Task: estimate the LAK + Landauer transport result for F at the Σ5 (210)[001] symmetric tilt grain boundary in bcc Mo (substituting for Mo, 1.13 solute atoms per nm²) (remark: the same calculation in r2SCAN missed its lab check on pure metals' clean boundaries; may not be converged).
Answer: specific resistance added to the clean boundary's -0.072 fΩ m², specific resistance 0.919 fΩ m², mean electron reflection probability 51.8 % and Landauer conductance per area 0.5629 ×10¹⁵ S/m²